With PBEsol, we obtain for Ca7 In3 O2 (No. 65) a calculated E_gap of 0.00 eV.